{"formula": "YbCuAs2", "sg": "P4/nmm", "case": "(100) surface, 5.8 Å film", "xc": "r2SCAN meta-GGA", "average nearest-neighbor distance ⟨dNN⟩ [Å]": 2.590, "slab thickness between the outermost nuclei [Å]": 4.473, "smallest interatomic separation [Å]": 2.307}
{"formula": "perovskite RbUO3", "case": "Rb-site K, 1 in 8", "xc": "LDA+U", "total spin moment per cell [μB]": 8, "maximum site-projected spin moment [μB]": 0.854}
{"formula": "hexagonal Mg2RhGa", "sg": "P63/mmc", "case": "Si_Ga center, substitution level 1/8", "xc": "HSE06 hybrid DFT", "remark": "doubtful: it includes the strain energy of another functional's geometry", "energy of substitution [eV]": -0.38}
{"formula": "tetragonal Mg2CdZn2Se5", "sg": "I-4m2", "case": "(100) face, slab thickness = 6.2 Å", "xc": "HISS", "calculated VBM–CBM gap [eV]": 3.09}
{"formula": "tetragonal La3ZnIn2", "sg": "P4/mmm", "xc": "HSE03+SOC", "density of states within about 0.2 eV of the Fermi energy [states/eV per atom]": 0.659}
{"formula": "trigonal Sn2PtSe6", "sg": "P-31m", "case": "isolated sheet, layer number N = 1", "xc": "rVV10", "electron affinity (EA) [eV]": 4.87}
{"formula": "cubic CaYAuSn", "sg": "F-43m", "case": "(110) face, slab thickness = 10.3 Å", "xc": "r2SCAN+SOC", "vacuum work function [eV]": 3.36}
{"formula": "Cs2MoOF5", "sg": "I4mm", "xc": "SevenNet-l3i5+D3(BJ) (machine-learned potential)", "remark": "without LO-TO splitting", "ω_max(Γ) [cm^-1]": 939}
{"formula": "triclinic In7P4Sb3", "sg": "P1", "case": "neutral Va_P center (site 3 of 4), 28-atom supercell, referenced to the pure elements", "xc": "HSE06 hybrid DFT", "remark": "doubtful: it includes the strain energy of another functional's geometry", "defect formation enthalpy ΔHf [eV]": 2.58}
{"formula": "trigonal Ga6PAs2Sb3", "sg": "P3m1", "case": "neutral H_i center, 36-atom supercell, referenced to the pure elements", "xc": "PET-OMat-S (machine-learned potential)", "defect formation enthalpy ΔHf [eV]": 1.05}
{"formula": "tetragonal RuPt", "sg": "P4/nmm", "case": "(110) face, slab thickness = 3.8 Å", "xc": "r2SCAN meta-GGA", "vacuum work function [eV]": 5.38}
{"formula": "BaAgBiS3", "sg": "P21/m", "case": "(010) surface, 8.2 Å film", "xc": "r2SCAN meta-GGA", "electron affinity (EA) [eV]": 3.06}
{"formula": "orthorhombic Ba2Pd4ZnIn3", "sg": "C222", "case": "neutral Pd_In center (4-fold site), 30-atom supercell, referenced to the pure elements", "xc": "HSE06 hybrid DFT", "remark": "doubtful: it includes the strain energy of another functional's geometry", "defect formation enthalpy ΔHf [eV]": 0.35}
{"formula": "tetragonal Co2WSi2", "sg": "I4/mmm", "xc": "HSE06 hybrid DFT", "density of states within about 0.4 eV of the Fermi energy [states/eV per atom]": 0.404}
{"formula": "CuAsO2", "sg": "P-1", "case": "sheet, 2 layers", "xc": "HSE06+D3(BJ)", "ionization potential [eV]": 5.23}
{"formula": "orthorhombic ZnVO3", "sg": "Pnma", "case": "(100) face, slab thickness = 5.1 Å", "xc": "HSE06 hybrid DFT", "net spin moment [μ_B/atom]": 0.20}